{"formula": "Ti10Si3Sb3", "sg": "P-62m, no. 189", "xc": "r2SCAN meta-GGA", "states at the Fermi level per eV per atom of its element (Ti 3d)": 1.09, "states at the Fermi level per eV per atom of its element (Si 3p)": 0.069, "states at the Fermi level per eV per atom of its element (Sb 5s)": 0.008, "states at the Fermi level per eV per atom of its element (Sb 5p)": 0.057}
{"formula": "Mo6Mn6P7", "sg": "P-6, no. 174", "xc": "r2SCAN meta-GGA", "states at the Fermi level per eV per atom of its element (Mo 4d)": 0.63, "states at the Fermi level per eV per atom of its element (Mn 3d)": 0.40, "states at the Fermi level per eV per atom of its element (P 3p)": 0.080}
{"formula": "Mg14ZnSi", "sg": "P-6m2", "xc": "r2SCAN meta-GGA", "states at the Fermi level per eV per atom of its element (Zn 3d)": 0.006, "states at the Fermi level per eV per atom of its element (Si 3p)": 0.67}
{"formula": "Co4Rh5", "sg": "I4/mmm", "xc": "r2SCAN meta-GGA", "states at the Fermi level per eV per atom of its element (Co 3d)": 0.72, "states at the Fermi level per eV per atom of its element (Rh 4d)": 0.74}
{"formula": "LaCe2Pd2Cu2Si4", "sg": "Immm, no. 71", "xc": "r2SCAN meta-GGA", "states at the Fermi level per eV per atom of its element (Si 3p)": 0.49}
{"formula": "Sr2Cu2AsP", "sg": "P-6m2", "xc": "r2SCAN meta-GGA", "states at the Fermi level per eV per atom of its element (Sr 4d)": 0.069, "states at the Fermi level per eV per atom of its element (Cu 3d)": 0.003, "states at the Fermi level per eV per atom of its element (As 4s)": 0.00, "states at the Fermi level per eV per atom of its element (As 4p)": 0.015, "states at the Fermi level per eV per atom of its element (P 3p)": 0.008}
{"formula": "Sc2Hf3NbN6", "sg": "C2/m", "xc": "r2SCAN meta-GGA", "states at the Fermi level per eV per atom of its element (Sc 3d)": 0.19, "states at the Fermi level per eV per atom of its element (Hf 5d)": 0.18, "states at the Fermi level per eV per atom of its element (Nb 4d)": 1.35, "states at the Fermi level per eV per atom of its element (N 2p)": 0.088}
{"formula": "Ag6Zn5", "sg": "C2/m, no. 12", "xc": "r2SCAN meta-GGA", "states at the Fermi level per eV per atom of its element (Ag 4d)": 0.032, "states at the Fermi level per eV per atom of its element (Zn 3d)": 0.005}
{"formula": "V4Ru5Pd", "sg": "P4/mmm, no. 123", "xc": "r2SCAN meta-GGA", "states at the Fermi level per eV per atom of its element (V 3d)": 0.99, "states at the Fermi level per eV per atom of its element (Ru 4d)": 0.56, "states at the Fermi level per eV per atom of its element (Pd 4d)": 0.63}
{"formula": "Fr2VI6", "sg": "R-3m", "xc": "r²SCAN+U+rVV10", "states at the Fermi level per eV per atom of its element (V 3d)": 1.19, "states at the Fermi level per eV per atom of its element (I 5p)": 1.57}
{"formula": "Y2SnC", "sg": "R-3m", "xc": "r2SCAN meta-GGA", "states at the Fermi level per eV per atom of its element (Y 4d)": 0.32, "states at the Fermi level per eV per atom of its element (Sn 5s)": 0.027, "states at the Fermi level per eV per atom of its element (Sn 5p)": 0.35, "states at the Fermi level per eV per atom of its element (C 2p)": 0.022}
{"formula": "Sr3Pt4Ga4", "sg": "Immm", "xc": "r2SCAN meta-GGA", "states at the Fermi level per eV per atom of its element (Sr 4d)": 0.37, "states at the Fermi level per eV per atom of its element (Pt 5d)": 0.28, "states at the Fermi level per eV per atom of its element (Ga 4s)": 0.071, "states at the Fermi level per eV per atom of its element (Ga 4p)": 0.59}